DFT results

[DFT-LDA] rhombohedral Ga3InSb4 [R3m], neutral antimony vacancy defect (v(Sb)) (site 8 of 8), 48-atom supercell, referenced to the pure elements (remark: doubtful: it includes the strain energy of another functional's geometry): defect formation enthalpy ΔHf = 3.2 eV
[AM05] Hf2Te8TiZr, neutral tellurium vacancy defect (v(Te)) (next to 2 Hf and 1 Ti) in a sheet, 36-atom supercell, referenced to the pure elements (remark: doubtful: it includes the strain energy of another functional's geometry): defect formation enthalpy ΔHf = 2.1 eV
[HSE] monoclinic C3Si2 [Cm], neutral carbon vacancy defect (v(C)) (site 3 of 6), Si-rich limit, 50-atom supercell: defect formation enthalpy ΔHf = 4.3 eV
[vdW-DF-cx] hexagonal N3NbTa2 [P63/mmc], neutral boron interstitial (B(i)), 48-atom supercell, referenced to the pure elements (remark: doubtful: it includes the strain energy of another functional's geometry): defect formation enthalpy ΔHf = 3.1 eV
[DFT-LDA] monoclinic AsGa3In2P4 [Cm], neutral phosphorus vacancy defect (v(P)) (next to 2 Ga and 2 In), 30-atom supercell, referenced to the pure elements (remark: doubtful: it includes the strain energy of another functional's geometry): defect formation enthalpy ΔHf = 3.0 eV
[MACE-MPA-0 (machine-learned potential)] monoclinic Al3Ga4N8Sc [Cm], neutral oxygen interstitial (O(i)), 32-atom supercell, referenced to the pure elements: defect formation enthalpy ΔHf = 0.4 eV
[HSE] rhombohedral AlCu2GaSc4 [R-3m], neutral aluminum vacancy defect (v(Al)), 32-atom supercell, referenced to the pure elements (remark: doubtful: it includes the strain energy of another functional's geometry): defect formation enthalpy ΔHf = 2.2 eV
[PET-OMat-S+D3(BJ) (machine-learned potential)] La2SeF2Cl2 [R-3m], neutral La vacancy, 28-atom cell, from the pure elements (remark: doubtful: the cell, or its vacuum, may be too small for this result): defect formation enthalpy ΔHf = 9.1 eV
[r²SCAN] WC-type ZrSe [P-6m2], neutral Se-on-Zr antisite, 54-atom cell, Se-rich: defect formation enthalpy ΔHf = 1.4 eV
[PET-OMat-S+D3(BJ) (machine-learned potential)] trigonal Mo2SSe3 [P3m1], neutral selenium vacancy defect (v(Se)) (site 3 of 3), 24-atom supercell, referenced to the pure elements: defect formation enthalpy ΔHf = 3.1 eV
[HSE] tetragonal CSi5 [P-4m2], neutral silicon vacancy defect (v(Si)) (site 3 of 6), C-rich limit, 48-atom supercell (remark: doubtful: it includes the strain energy of another functional's geometry): defect formation enthalpy ΔHf = 2.9 eV
[HSE] monoclinic InPdPt [C2/m], neutral platinum antisite on the palladium site (Pt(Pd)), 36-atom supercell, referenced to the pure elements (remark: doubtful: it includes the strain energy of another functional's geometry): defect formation enthalpy ΔHf = 0.2 eV